Simulation summary

- ScV2B6 [P6/mmm]: r²SCAN lattice parameter a 5.222 Å, c 6.412 Å, mass per unit volume 4.643 g/cm³, mean nearest-neighbour distance 1.944 Å
- rhombohedral Mn2SbBi [R-3m, no. 166]: PBEsol N(E) within ~0.2 eV of EF 0.563 states/eV per atom, average Fermi velocity 5.470 10⁵ m/s, spin polarization around the Fermi energy -12.88 %, Hill-averaged shear modulus GH 25.91 GPa, aggregate Young's modulus Y (VRH) 68.35 GPa, elastic tensor component C11 96.40 GPa
- monoclinic MnIrO4 [P2/m, no. 10], +2% equibiaxial strain in (100), other strain components zero: mBEEF (remark: doubtful) N(E) within ~0.2 eV of EF 0.350 states/eV per atom, spin polarization around the Fermi energy 63.83 %, largest local magnetic moment (spin contribution) 3.086 μ_B
- orthorhombic HfSi3C4 [Amm2, no. 38], Amm2 ordering: r2SCAN+rVV10 median energy of optical transitions 5.932 eV
- MgGeAs2 [I-42d], -1.2% biaxial strain in the (100) plane: r²SCAN V/N 24 Å³/atom
- tetragonal NbPd [P4/nmm, no. 129]: PET-MAD-S 1.6 (machine-learned potential) K0 178 GPa
- rhombohedral NaIn4I5 [R-3m, no. 166]: HSE06 calculated smallest valence-to-conduction band gap at the same k-point 2.063 eV, hole effective mass (harmonic mean over directions) 0.350 mₑ, Hill-averaged shear modulus GH 6.01 GPa, aggregate Young's modulus Y (VRH) 15.79 GPa, elastic tensor component C11 20.91 GPa, elastic tensor component C12 8.80 GPa
- monoclinic HfZrV2Se8 [P2/m, no. 10], at 3 gigapascals: rev-vdW-DF2 V/N 21 Å³/atom
- triclinic C28H26Pb2 [P-1, no. 2]: rVV10 formation energy 0.1 eV atom⁻¹
- trigonal Au2In2Sb [P-3m1, no. 164]: vdW-DF3-opt1 V/N 24 Å³/atom
- trigonal CdZrN2 [P3m1, no. 156]: vdW-DF3-opt1 me* 0.25 mₑ
- rhombohedral ErAlH6 [R-3m, no. 166]: SevenNet-l3i5 (machine-learned potential) V/N 8 Å³/atom
- cubic KSnTa2O6 [Fm-3m, no. 225]: HSE06 (remark: doubtful: it includes the strain energy of another functional's geometry) formation energy -2.4 eV atom⁻¹
- Sn3Cl4Br2 [P-3m1]: r2SCAN+rVV10 lattice parameter a 4.350 Å, c 16.73 Å, mass per unit volume 3.984 g/cm³, mean nearest-neighbour distance 2.895 Å
- monoclinic ScInCS [P2/m, no. 10]: OFR2 (remark: doubtful: it includes the strain energy of another functional's geometry) formation energy -0.6 eV atom⁻¹
- orthorhombic Ba2Pd3Bi3 [Immm, no. 71]: HSE06 N(E) within ~0.4 eV of EF 0.265 states/eV per atom